Simulation summary

DFT (LDA) gives WCo2Al [P4/mmm] an electronic density of states near the Fermi level (within about 0.2 eV) of 0.453 states/eV per atom and a mean magnitude of the group velocity on the Fermi surface of 4.005 10⁵ m/s.

PBEsol+D3(BJ) predicts that PbSn2Si [Pmm2] (remark: doubtful) has an electronic density of states near the Fermi level (within about 0.2 eV) of 0.135 states/eV per atom.